Calculated properties

interstitial H near the interface of SiO2 on Si(001) under 1.5% biaxial compression, 8.3 Å into the Si from interface 1, bonded to 2 Si at charge +1, bonded to 1 Si at charge -1 by DFT-HSE06 (remark: one site in one model; this method missed its lab check) -> isotropic 29Si hyperfine parameter at the most spin-polarized atom in charge state 0 -147.2 MHz
undercoordinated C site (three Si neighbors, one dangling bond) to which H has been added near the boundary between SiO2 and the polar planes of 4H-SiC, 0.9 Å into the 4H-SiC from its (000-1) carbon-face interface with SiO2 (interface 2) by DFT-HSE06 (remark: one site in one model; shallow levels aren't counted; a lower structure may be missing) -> stable charge state across the 4H-SiC band gap 0.00 e
bare Cu(100), ordered monolayer of the thiol C11H24OS (R-SH → RS* + ½ H2, R = 11-hydroxyundecyl), 5.26 molecules per nm², 2 per cell by r2SCAN+rVV10 on rev-vdW-DF2 geometries (remark: not checked against measurements; without the metal adatoms that real thiolates bind) -> per-molecule reaction energy ΔEr (from the uncoated surface and gaseous reactant, ΔEr < 0 favorable) -2.66 eV
hafnium zirconate (HfZrO4) (Pc), point defect Sr_Hf, polar orthorhombic phase, Hf and Zr in alternate (001) planes, charge -2, atom: Zr with 7 O at 1.99 to 2.36 Å, 3.7 Å from the defect by DFT-r2SCAN -> ground-state Bader charge of Zr 2.65 e, shift in the QTAIM atomic charge of Zr from its value in the defect-free crystal -0.02 e
F atom loss from gas-phase CF3CN⁻ to give CF2CN⁻, parent molecule: trifluoroacetonitrile by ωB97M-V//ωB97X-D3(BJ) (remark: not checked against measurements) -> dissociation energy D_0 3.13 eV
chlorinated α-Al2O3(0001), with 5.1 terminal Cl and 5.1 bridging OH per nm², etch step *AlCl + *O + HF(g) + H2O(g) → *AlCl-F + *O-H + H2O(g) (HF splitting its H-F bond over AlCl and O, with H2O as the proton's relay), 1.37 nm² cell by r2SCAN+rVV10 (remark: not checked against measurements) -> ΔE_ads of the co-adsorbed reactant pair (negative if favorable) -1.38 eV, reaction energy from separated reactants to separated products -0.63 eV, energy of the adsorbed products relative to the separated reactants -1.73 eV, E_des of the gaseous product 1.10 eV
amorphous multicomponent oxide with In, Ga and Zn cations in a mole ratio of 3:1:2, O atom (bonded to 1 In and 2 Zn at 1.90 to 1.99 Å), sample 7, generated by quenching, no defect introduced by HSE06 on r2SCAN geometries (remark: such values missed their lab check; a learned potential made the glass) -> NQCC C_Q for ¹⁷O 3.91 MHz
w-aluminium nitride, point defect Pd_Al, Δμi = 0 for all elements, relative to the elemental phases by r2SCAN with HSE06 band edges (remark: not checked against measurements) -> formation energy with the Fermi level at midgap 7.34 eV, q minimizing the formation energy E_f(q) at EF = Eg/2 above the VBM -1 e
an O vacancy in amorphous In-Zn oxide (In:Zn = 1:1), 162-atom sample no. 5 by HISS (remark: a learned potential made the glass; not checked against measurements; corrected for the glass's own relaxation) -> depth of the thermodynamic transition level ε(+2/0) below the CBM, using the most stable site for each charge -0.18 eV
Sn_Ru substitution at the Σ3 (112)[1-10] STGB in CsCl-type RuAl, GB solute coverage = 2.29 atoms nm⁻² by r2SCAN + Landauer transport (remark: this method missed its lab check on pure metals' clean boundaries; may not be converged) -> RA_doped − RA_clean 0.588 fΩ m², areal resistance 1.24 fΩ m², average electron reflection coefficient 63.0 %, Landauer G/A 0.5065 ×10¹⁵ S/m²
bare Ru(0001) surface, HfCl4 adsorbed on a full inhibitor layer of methanesulfonic acid (bound by MeSO3H → CH3SO3* + ½ H2; 5.7 per nm²), less one molecule per cell,, simulation cell cross-section 1.57 nm² by transition-state theory on optB88-vdW//r2SCAN+rVV10 (remark: not checked against measurements; a better pose may have been missed; the inhibitors move aside, over an unknown barrier; with estimated vibrations) -> Arrhenius parameter Ea of molecular desorption at 250 °C 1.58 eV, log10 of the rate constant for non-dissociative desorption in s⁻¹ at 150 °C -1.9, log10 of the rate constant for non-dissociative desorption in s⁻¹ at 250 °C 1.8, log10 of the rate constant for non-dissociative desorption in s⁻¹ at 350 °C 4.2
La-doped layered hexagonal AlN (16.7% of cation sites, layers held flat), epitaxial constraint: wurtzite-phase (0001), biaxial strain -2%, single quasirandom configuration, Al40La8N48 by r2SCAN+rVV10 -> average effective coordination number of Al 3.5, average first-shell bond length of Al 1.850 angstrom, average effective coordination number of La 3.8, average first-shell bond length of La 2.331 angstrom, average effective coordination number of N 3.0, average first-shell bond length of N 1.854 angstrom
Ge segregant at the coincidence interface between Cu(111) and β-Si3N4(0001), 0.50 nm² of interface per solute atom, surface cell ratio 9:1, relative rotation 0°, residual Si3N4 strain -0.3% / -0.3% by DFT-r2SCAN (remark: this method missed its lab check; an idealized interface, with no sites tried inside the Si3N4; the conductor would break within itself first; the fracture surfaces are metastable) -> Rice-Wang change in work of separation per solute atom, solute on the Cu fracture surface (negative if embrittling) -0.66 eV, change in work of separation per unit area (solute on the Cu fracture surface) -0.21 J/m^2
ZrO2:Y (6.25 cat%) in the monoclinic P21/c phase with compensating V_O on 1.56% of sites, lattice-matched to the polar phase's (001) plane under +1% biaxial strain, own minimum-energy orientation, cation disorder from a single Zr30Y2O63 SQS by r2SCAN+rVV10 -> average volume per cation 35.60 Å³, σin-plane, mean (+ tensile, − compressive) 2.7 GPa
tetragonal (P42/nmc) ZrO2 with Ge on 6.25% of the cation sites, the dopants occupying adjacent cation planes in turn, normal to the c axis of the polar phase, fully relaxed Zr30Ge2O64 supercell by r2SCAN+rVV10 (remark: not checked against measurements) -> shortest axis of the pseudocubic unit cell 5.064 angstrom, bpc (apc ≤ bpc ≤ cpc) 5.076 angstrom, pseudocubic long-axis length 5.195 angstrom
amorphous gallium zinc oxide (1:2 Ga:Zn) with one O replaced by Cl, O site with original O–Zn bond lengths of 1.90, 1.92, 1.95 and 2.04 Å, EF at the CBM, referenced to ½Cl2 and ½O2 by HSE06 (relaxed in HSE06) (remark: a learned potential made the glass; not checked against measurements; one site in one model; includes a lasting rearrangement of the glass) -> E^f (q = +1) 1.79 eV